The (111) surface of cubic Ca2Sn (8.6 Å film) was studied in HSE06 hybrid DFT, where its electron affinity equals 1.94 eV.